According to PBEsol+SOC, BaPdAs (P-6m2) has a computed band gap of 0.00 eV.